a single Co adatom on Cu(100) with a quarter monolayer of Cl by r²SCAN+rVV10 (remark: the added element's arrangement is assumed) => distance to the closest Cl atom at the transition state for the easiest surface hop 2.20 angstrom, height h at the TS of the most favorable hop, above the top atom of the clean surface 0.25 angstrom, net atomic charge from Bader analysis at the saddle of the easiest hop 0.71 e, absolute Hirshfeld spin moment of the adatom at the saddle point of the easiest hop 1.97 Bohr magnetons